Calculated properties

reaction intermediate of W(CH3)3Br2 + Al(CH3)3 → W(CH3)4Br + Al(CH3)2Br (ligand exchange, gas phase), doublet, with both the old and the new bonds; ωB97X-V; aluminum–bromine distance for the bond that the reaction forms: 2.39 Å; Al-Br Mayer bond order (bond formed by the reaction): 0.71